DD-RSH-CAM gives an Ag dopant on an Y site in Al₃YN₄ (Cm) (ordered alloy) a shortest Ag–N bond length, q = +2 of 2.05 Å, an off-center displacement of Ag (charge state +2) of 0.71 Å, a shortest Ag–N bond length, q = 0 of 2.12 Å, an off-center displacement of Ag (charge state 0) of 0.13 Å, a shortest Ag–N bond length, q = -1 of 2.13 Å and an off-center displacement of Ag (charge state -1) of 0.12 Å. r2SCAN gives an interstitial Ag atom in orthorhombic Ta₃N₅ a shortest Ag–N bond length, q = +3 of 2.11 Å and a shortest Ag–N bond length, q = +1 of 2.44 Å.